DFT results

amorphous SiO2 with 4.1 Si-CH3 per nm², one impact of a neutral 50 eV Ar atom, incident along the normal, on a line that passes 0.98 Å from H 1.2 Å above the top and 1.54 Å from H 1.4 Å above the top, slab at 0 K, depths below the host's highest atom, negative above it
functional: r²SCAN molecular dynamics
remark: the total energy wasn't well conserved; one trajectory, not a mean; a learned potential made the glass
kinetic energy of the projectile at t = 27.8 fs: 28.41 eV
kinetic energy of the projectile at t = 33 fs: 25.79 eV
kinetic energy of the projectile at t = 60.3 fs: 19.02 eV
kinetic energy of the projectile at t = 103.3 fs: 5.41 eV
kinetic energy of the projectile at t = 187.6 fs: 2.54 eV
kinetic energy of the projectile at t = 269.8 fs: 3.05 eV